Co3Ir2 [R-3m] | r²SCAN | Co-site μ_spin magnitude (incl. SOC): 2.08 Bohr magnetons | Ir-site μ_spin magnitude (incl. SOC): 0.48 Bohr magnetons | net spin moment with SOC: 6.85 μB per formula unit
Rh₃NiB₂ [No. 12] | r²SCAN | volume-normalized absorption cross section of a small nanosphere in water (400–700 nm): 19 μm²/μm³ | volume-normalized absorption cross section of a small nanosphere in water (700–1350 nm): 4.2 μm²/μm³
Mg₃Sr₂Ba [No. 123] | r²SCAN | unscreened plasma frequency: 3.73 eV | root-mean-square Fermi velocity: 5.03 ×10⁵ m/s | ρλ: 20.0 ×10⁻¹⁶ Ω m² | ωp,min: 3.34 eV | largest principal plasma frequency: 3.91 eV | resistivity–mean free path product along the best axis: 17.9 ×10⁻¹⁶ Ω m²
In₄Ag₂Cu [No. 12] | r²SCAN | real relative permittivity (n² − k²) at 633 nm: -26 | dielectric loss factor ε″ at 633 nm wavelength: 20
K₃Bi₅P₆O₂₄ [No. 15] | r²SCAN | avg. Bader charge (K): 0.89 e | avg. Bader charge (Bi): 2.15 e | avg. Bader charge (P): 3.86 e | avg. Bader charge (O): -1.52 e
cubic In₂ZnS₄ [No. 227] | r²SCAN | ΔE_hull: 0.0 meV atom⁻¹ | atomisation energy per atom: 3.41 eV per atom | ρ: 4.67 g/cm3; vs observed: density 4.74 g/cm³ (spinel, prepared at 40 kbar and 670 K, quenched)
La6Ru2Ga [C2/m] | r²SCAN | bulk modulus: 37 GPa
Sr4Pt9Al13 [P-6m2] | r²SCAN | unscreened plasma frequency: 3.77 eV | root-mean-square Fermi velocity: 5.10 ×10⁵ m/s | ρλ: 19.0 ×10⁻¹⁶ Ω m² | ωp,min: 2.25 eV | largest principal plasma frequency: 5.69 eV | resistivity–mean free path product along the best axis: 8.73 ×10⁻¹⁶ Ω m²